1. rhombohedral Co4As3PSeS3 (R3): DFT-HSE06 calculated bandgap energy 1.76 eV
2. hexagonal CaLiAl (P-62m): DFT-HSE06 calculated bandgap energy 0.00 eV
3. tetragonal Hf5ZrAs8 (I-4): DFT-HSE06 calculated bandgap energy 0.00 eV
4. hexagonal NbV2B6 (P6/mmm): DFT-HSE06 calculated bandgap energy 0.00 eV
5. monoclinic ZnSiPSb (Cc), ε_biax = -1.5% in the (001) plane: DFT (LDA) calculated bandgap energy 0.85 eV
6. triclinic Be2Br3I (P1): r²SCAN+D3(BJ) calculated bandgap energy 5.42 eV
7. tetragonal Li2MgGeTe4 (I-4): PBEsol0 calculated bandgap energy 2.58 eV
8. B2NP (P-4m2), +2% biaxial strain in the (001) plane: DFT-r2SCAN calculated bandgap energy 0.72 eV